compound & space group & functional & remark & energy of mixing from Be2Ge2P3Sb and Mg2Ge2P3Sb in the C2 structure [meV/atom] \\
\hline
MgBeGe2P3Sb & P1 & revPBE0 & doubtful: it includes the strain energy of another functional's geometry & 42.04 \\